Simulation summary

| Crystal | Space group | System | Functional | Remark | VBM depth below vacuum [eV] |
|---|---|---|---|---|---|
| In<sub>2</sub>F<sub>3</sub> | C2/m, No. 12 | (010) surface plane, 4.3-Å-thick slab | HSE06 hybrid DFT | - | 6.11 |
| TaOI<sub>2</sub> | C2/m, No. 12 | nanosheet, 1-layer | r2SCAN+D3(BJ) | - | 5.28 |
| YCuOSe | P4/nmm | (100) surface, 3.8 Å film | mBEEF | - | 4.37 |
| Pb3Sn2S4Se | I4mm | (100) surface, 6.2 Å film | DFT (PBEsol) | doubtful: the cells may differ in a second way, such as a distortion that only some of them made, so their differences needn't come from the stated change | 4.08 |